DFT results

Compound & Symmetry & Case & Functional & Result \\
\hline
Hf2S2SeTe & Cm & - & r2SCAN+D3(BJ) & cell parameter a 26.03 Å; lattice parameter b 3.715 Å; unit cell dimension c 6.450 Å; density 6.866 g/cm^3; average nearest-neighbour interatomic distance 2.612 Å; β (conventional cell) 103.2 deg \\
SnPbSSe & P3m1 & 2 + 2 superlattice & PET-MAD-S 1.6 (machine-learned potential) & ΔH$_{f}$ -0.50 eV per atom \\